Calculated properties

Formula; Symmetry; Theory; Density [g/cm³]; Energy above competing phases [meV/atom]; experiment
La2NiO4; Immm; r2SCAN+U; 6.55; 88; La2NiO4 (Fmmm): density 7.02 g/cm³ (powder, 298 K, from literature cell parameters, X-ray density)